First-principles data

With r2SCAN+rVV10, we obtain for Bi3SbTe6 (R-3m) (R-3m order with 17% unlike pairs) a hole mass (harmonic mean over directions) of 0.210 m_e and an energy relative to the R3m order of -0.042 meV/atom.

Calculations on W2Se3Te (R3m) with rVV10 yield a hole mass (harmonic mean over directions) of 1.024 m_e.